DFT results

monoclinic HfSSe in #11 | r2SCAN+rVV10 | mean atomic volume: 24.0 Å^3/atom
tetragonal Co<sub>2</sub>PtPdSi<sub>2</sub> in #99, +2.25% [110] uniaxial strain | vdW-DF3-opt1 | mean atomic volume: 12.7 Å^3/atom